## Mg4CdTe5 in P3m1
r2SCAN+rVV10 results
Bader partial charge averaged over Mg sites: 1.61 e
Bader partial charge averaged over Cd sites: 0.62 e
Bader partial charge averaged over Te sites: -1.41 e

## CaRhSn in Pnma
DFT (r2SCAN) results
Bader partial charge averaged over Ca sites: 1.36 e
Bader partial charge averaged over Rh sites: -1.29 e
Bader partial charge averaged over Sn sites: -0.08 e

## Y3ScSi2 in Immm
DFT (r2SCAN) results
Bader partial charge averaged over Y sites: 1.39 e
Bader partial charge averaged over Sc sites: 0.71 e
Bader partial charge averaged over Si sites: -2.44 e

## NbVS5 in P21/m
r2SCAN+rVV10 results
Bader partial charge averaged over Nb sites: 1.87 e
Bader partial charge averaged over V sites: 1.56 e
Bader partial charge averaged over S sites: -0.68 e

## C15H15NO4S in P-1
r2SCAN+rVV10 results
Bader partial charge averaged over C sites: 0.14 e
Bader partial charge averaged over H sites: 0.10 e
Bader partial charge averaged over O sites: -1.29 e
Bader partial charge averaged over N sites: -1.47 e
Bader partial charge averaged over S sites: 3.14 e

## PdCr6S8 in R-3
DFT (r2SCAN) results
Bader partial charge averaged over Pd sites: 0.25 e
Bader partial charge averaged over Cr sites: 1.23 e
Bader partial charge averaged over S sites: -0.95 e

## SrGeO3 in P-1
DFT (r2SCAN) results
Bader partial charge averaged over Sr sites: 1.67 e
Bader partial charge averaged over Ge sites: 2.42 e
Bader partial charge averaged over O sites: -1.36 e

## TlAgUTe3 in Cmcm
r2SCAN+rVV10 results
Bader partial charge averaged over Tl sites: 0.53 e
Bader partial charge averaged over Ag sites: -0.01 e
Bader partial charge averaged over U sites: 1.73 e
Bader partial charge averaged over Te sites: -0.75 e

## MnCr2Te6 in C2/m
r2SCAN+rVV10 results
Bader partial charge averaged over Mn sites: 0.82 e
Bader partial charge averaged over Cr sites: 0.94 e
Bader partial charge averaged over Te sites: -0.45 e

## TaFeRhZn in F-43m
DFT (r2SCAN) results
Bader partial charge averaged over Ta sites: 1.20 e
Bader partial charge averaged over Fe sites: -0.19 e
Bader partial charge averaged over Rh sites: -1.15 e
Bader partial charge averaged over Zn sites: 0.13 e

## Au4Sb in I4/m
DFT (r2SCAN) results
Bader partial charge averaged over Au sites: -0.16 e
Bader partial charge averaged over Sb sites: 0.65 e

## MnAu2Zn5 in I4/mmm
DFT (r2SCAN) results
Bader partial charge averaged over Mn sites: 0.45 e
Bader partial charge averaged over Au sites: -0.53 e
Bader partial charge averaged over Zn sites: 0.12 e